DFT results

Compound	Space group	Functional	Result
BaCu2O2	I41/amd	PBEsol, with HSE06's band energies	weighted electron mobility μ(m*_DOS/m_e)^(3/2) 16 cm²/(V s); hole weighted mobility μ_w (mobility × DOS mass^(3/2)) 17 cm²/(V s); hole mobility perpendicular to the c axis in a tetragonal, trigonal or hexagonal crystal 3 cm²/(V s); electron mobility along the c axis of a tetragonal, trigonal or hexagonal crystal 40 cm²/(V s); ambipolar mobility 11.7 cm²/(V s)
trigonal InGeO3	P-31m, #162	PBEsol, with HSE06's band energies	weighted electron mobility μ(m*_DOS/m_e)^(3/2) 35 cm²/(V s); electron mobility along the c axis 280 cm²/(V s)
huntite-type ErAl3B4O12	-	PBEsol, with HSE06's band energies	weighted electron mobility μ(m*_DOS/m_e)^(3/2) 29 cm²/(V s); hole weighted mobility μ_w (mobility × DOS mass^(3/2)) 16 cm²/(V s); hole mobility perpendicular to the c axis in a tetragonal, trigonal or hexagonal crystal 0.0 cm²/(V s); electron mobility along the c axis of a tetragonal, trigonal or hexagonal crystal 6 cm²/(V s); ambipolar mobility 0.23 cm²/(V s)
tetragonal ZnCdS2	P-4m2, #115	PBEsol, with HSE06's band energies	weighted electron mobility μ(m*_DOS/m_e)^(3/2) 32 cm²/(V s); electron mobility along the c axis of a tetragonal, trigonal or hexagonal crystal 390 cm²/(V s)